DFT results

Q: What does PBEsol give for tetragonal NbPdGe (space group I4mm, #107) (remark: without LO-TO splitting)?
A: The ω_max(Γ) is 231 1/cm.

Task: estimate the PBEsol+D3 result for Cs3KLi2P2 (space group Pm).
Answer: average volume per atom 31 Å³ per atom